Computed values

In the lab, unstrained MgO (Fm-3m) shows an electron mobility of 10 cm²/(V s). PBEsol on HSE06 bands + spin-orbit coupling gives MgO (-2.4% biaxial strain in the (111) plane) an electron mobility averaged over all directions at room temperature of 330.1 cm²/Vs, an electron mobility μ$_{n}$ (avg. in strained plane, T = 300 K) of 324.4 cm²/Vs and a 300 K electron mobility, perpendicular to the plane of strain of 341.6 cm²/Vs.